Compound & Case & Theory & Remark & Result \\
\hline
non-crystalline In-Ga oxide of metal composition In:Ga = 2:1 & O atom (neighbours Ga at 1.91 Å (which has 5 O), In at 2.04 Å (5 O), In at 2.07 Å (5 O); 3.92 Å from the defect) at an O vacancy (charge +2; the missing O was bonded to 3 In and 1 Ga; nearest metals Ga at 1.8 Å, In at 2.1 Å, In at 2.1 Å, In at 2.6 Å and Ga at 3.8 Å), broadened by 1 eV, energy scale aligned to the experimental peak of ZnO & LAK with a full core hole on r²SCAN geometries & such values missed their lab check; a learned potential made the glass; includes a lasting rearrangement of the glass & rising-edge energy at 0.25 Mb in the O K-edge absorption spectrum 531.63 eV; O K-edge XAS centroid (528–548 eV) 538.51 eV; E_peak (O K-edge XAS, peak 1 of 4) 534.0 eV; position of the 2nd of 4 oxygen K-edge absorption peaks 537.0 eV; O K-edge XANES peak position (peak 3 of 4) 539.9 eV; E_peak (O K-edge XAS, peak 4 of 4) 544.2 eV \\
amorphous In-Ga-Zn oxide (In:Ga:Zn = 2:1:3) & O atom (neighbours Zn at 1.96 Å (which has 5 O), Zn at 2.06 Å (4 O), In at 2.17 Å (5 O), In at 2.31 Å (5 O)), defect-free, quenched sample 7, 1 eV broadening, energy scale calibrated to ZnO's measured peak & LAK with a full core hole on r²SCAN geometries & such values missed their lab check; a learned potential made the glass & rising-edge energy at 0.25 Mb in the O K-edge absorption spectrum 531.70 eV; O K-edge XAS centroid (528–548 eV) 538.11 eV; E_peak (O K-edge XAS, peak 1 of 3) 533.1 eV; position of the 2nd of 3 oxygen K-edge absorption peaks 535.1 eV; O K-edge XANES peak position (peak 3 of 3) 541.4 eV \\
non-crystalline In-Zn oxide of metal composition In:Zn = 2:1 & O atom (neighbours In at 2.11 Å (which has 5 O), In at 2.13 Å (5 O), In at 2.32 Å (5 O), In at 2.33 Å (6 O)), defect-free, melt-quenched sample 3, broadened by 1 eV, energy scale aligned to the experimental peak of ZnO & r²SCAN with a full core hole & such values missed their lab check; a learned potential made the glass & rising-edge energy at 0.25 Mb in the O K-edge absorption spectrum 531.58 eV; O K-edge XAS centroid (528–548 eV) 538.06 eV; energy of the absorption maximum in the single-peaked O K-edge spectrum 533.3 eV \\
amorphous In-Ga-Zn oxide (In:Ga:Zn = 1:1:4) & O atom (of a hydroxyl; neighbours Zn at 1.97 Å (which has 5 O), Zn at 2.07 Å (5 O), Zn at 2.09 Å (5 O); H at 0.970 Å; 0.97 Å from the defect) at interstitial H (charge +1; as a hydroxyl; nearest metals Zn at 2.4 Å, Zn at 2.4 Å, Zn at 2.5 Å, Zn at 2.7 Å and In at 2.7 Å), 1 eV broadening, energy scale calibrated to ZnO's measured peak & r²SCAN with half a core hole & such values missed their lab check; a learned potential made the glass & rising-edge energy at 0.25 Mb in the O K-edge absorption spectrum 533.68 eV; O K-edge XAS centroid (528–548 eV) 540.39 eV; E_peak (O K-edge XAS, peak 1 of 2) 539.5 eV; position of the 2nd of 2 oxygen K-edge absorption peaks 543.5 eV \\
non-crystalline In-Zn oxide of metal composition In:Zn = 1:5 & O atom (neighbours Zn at 1.89 Å (which has 4 O), Zn at 1.97 Å (4 O), Zn at 1.98 Å (4 O), Zn at 2.05 Å (4 O)), defect-free, melt-quenched sample 5, broadened by 1 eV, energy scale aligned to the experimental peak of ZnO & r²SCAN with half a core hole & such values missed their lab check; a learned potential made the glass & rising-edge energy at 0.25 Mb in the O K-edge absorption spectrum 532.03 eV; O K-edge XAS centroid (528–548 eV) 538.83 eV; E_peak (O K-edge XAS, peak 1 of 2) 534.8 eV; position of the 2nd of 2 oxygen K-edge absorption peaks 536.6 eV \\
amorphous indium gallium zinc oxide with an atomic ratio of In:Ga:Zn = 2:2:1 & O atom (neighbours Ga at 1.83 Å (which has 4 O), Zn at 1.99 Å (4 O), In at 2.18 Å (6 O)), defect-free, melt-quenched sample 8, broadened by 1 eV, energy scale aligned to the experimental peak of ZnO & LAK with a full core hole on r²SCAN geometries & such values missed their lab check; a learned potential made the glass & rising-edge energy at 0.25 Mb in the O K-edge absorption spectrum 531.80 eV; O K-edge XAS centroid (528–548 eV) 538.41 eV; E_peak (O K-edge XAS, peak 1 of 2) 535.3 eV; position of the 2nd of 2 oxygen K-edge absorption peaks 538.4 eV \\
amorphous indium gallium zinc oxide with an atomic ratio of In:Ga:Zn = 1:1:2 & O atom (neighbours Ga at 1.78 Å (which has 4 O), In at 2.05 Å (5 O), Zn at 2.10 Å (5 O)), defect-free, melt-quenched sample 5, broadened by 1 eV, energy scale aligned to the experimental peak of ZnO & LAK with a full core hole on r²SCAN geometries & such values missed their lab check; a learned potential made the glass & rising-edge energy at 0.25 Mb in the O K-edge absorption spectrum 531.19 eV; O K-edge XAS centroid (528–548 eV) 538.62 eV; E_peak (O K-edge XAS, peak 1 of 3) 535.2 eV; position of the 2nd of 3 oxygen K-edge absorption peaks 538.0 eV; O K-edge XANES peak position (peak 3 of 3) 542.3 eV \\
amorphous Ga-Zn oxide (Ga:Zn = 1:2) & O atom (neighbours Ga at 1.86 Å (which has 4 O), Ga at 1.91 Å (4 O), Zn at 2.05 Å (4 O), Zn at 2.05 Å (4 O); 3.43 Å from the defect) at an O vacancy (charge +2; the missing O was bonded to 1 Ga and 2 Zn; nearest metals Zn at 2.5 Å, Zn at 2.5 Å, Ga at 2.9 Å, Ga at 3.1 Å and Ga at 3.4 Å), 1 eV broadening, energy scale calibrated to ZnO's measured peak & LAK with a full core hole on r²SCAN geometries & such values missed their lab check; a learned potential made the glass; includes a lasting rearrangement of the glass & rising-edge energy at 0.25 Mb in the O K-edge absorption spectrum 532.83 eV; O K-edge XAS centroid (528–548 eV) 539.02 eV; E_peak (O K-edge XAS, peak 1 of 2) 534.7 eV; position of the 2nd of 2 oxygen K-edge absorption peaks 537.8 eV \\
amorphous indium gallium zinc oxide with an atomic ratio of In:Ga:Zn = 1:2:1 & O atom (neighbours Ga at 1.85 Å (which has 4 O), Ga at 1.92 Å (5 O), In at 2.06 Å (4 O)), defect-free, melt-quenched sample 6, broadened by 1 eV, energy scale aligned to the experimental peak of ZnO & r²SCAN with a full core hole & such values missed their lab check; a learned potential made the glass & rising-edge energy at 0.25 Mb in the O K-edge absorption spectrum 532.62 eV; O K-edge XAS centroid (528–548 eV) 538.80 eV; E_peak (O K-edge XAS, peak 1 of 3) 534.6 eV; position of the 2nd of 3 oxygen K-edge absorption peaks 536.9 eV; O K-edge XANES peak position (peak 3 of 3) 540.8 eV \\
In2O3 (amorphous) & O atom (neighbours In at 2.06 Å (which has 4 O), In at 2.10 Å (5 O), In at 2.21 Å (6 O); 2.65 Å from the defect) at an O vacancy (charge +2; the missing O was bonded to 3 In; nearest metals In at 2.1 Å, In at 2.2 Å, In at 2.5 Å, In at 3.4 Å and In at 3.8 Å), broadened by 1 eV, energy scale aligned to the experimental peak of ZnO & r²SCAN with a full core hole & such values missed their lab check; a learned potential made the glass & rising-edge energy at 0.25 Mb in the O K-edge absorption spectrum 530.65 eV; O K-edge XAS centroid (528–548 eV) 537.93 eV; E_peak (O K-edge XAS, peak 1 of 2) 533.1 eV; position of the 2nd of 2 oxygen K-edge absorption peaks 539.1 eV \\
non-crystalline Ga-Zn oxide of metal composition Ga:Zn = 1:1 & O atom (neighbours Ga at 1.84 Å (which has 4 O), Ga at 1.92 Å (5 O), Zn at 1.97 Å (4 O)), defect-free, melt-quenched sample 6, broadened by 1 eV, energy scale aligned to the experimental peak of ZnO & r²SCAN with half a core hole & such values missed their lab check; a learned potential made the glass & rising-edge energy at 0.25 Mb in the O K-edge absorption spectrum 532.48 eV; O K-edge XAS centroid (528–548 eV) 539.16 eV; E_peak (O K-edge XAS, peak 1 of 3) 535.1 eV; position of the 2nd of 3 oxygen K-edge absorption peaks 538.3 eV; O K-edge XANES peak position (peak 3 of 3) 543.6 eV \\
amorphous indium gallium zinc oxide with an atomic ratio of In:Ga:Zn = 1:4:1 & O atom (neighbours Ga at 1.93 Å (which has 5 O), Zn at 1.98 Å (4 O), Ga at 1.98 Å (5 O), Ga at 2.05 Å (5 O)), defect-free, melt-quenched sample 7, broadened by 1 eV, energy scale aligned to the experimental peak of ZnO & r²SCAN with a full core hole & such values missed their lab check; a learned potential made the glass & rising-edge energy at 0.25 Mb in the O K-edge absorption spectrum 532.96 eV; O K-edge XAS centroid (528–548 eV) 538.97 eV; E_peak (O K-edge XAS, peak 1 of 2) 534.7 eV; position of the 2nd of 2 oxygen K-edge absorption peaks 540.1 eV \\